Calculated properties

tetragonal SnIr4La2As3 [P-4m2]; DFT (r2SCAN); interband part of Im ε(ω) at a photon energy of 0.5 eV 27; interband part of Im ε(ω) at a photon energy of 0.75 eV 24; interband part of Im ε(ω) at a photon energy of 1 eV 25; interband part of Im ε(ω) at a photon energy of 1.25 eV 22; interband part of Im ε(ω) at a photon energy of 1.5 eV 19; interband part of Im ε(ω) at a photon energy of 2 eV 15
La2PdCu3P4 [P-4m2]; DFT (r2SCAN); interband part of Im ε(ω) at a photon energy of 0.5 eV 47; interband part of Im ε(ω) at a photon energy of 0.75 eV 24; interband part of Im ε(ω) at a photon energy of 1 eV 16; interband part of Im ε(ω) at a photon energy of 1.25 eV 13; interband part of Im ε(ω) at a photon energy of 1.5 eV 12; interband part of Im ε(ω) at a photon energy of 2 eV 18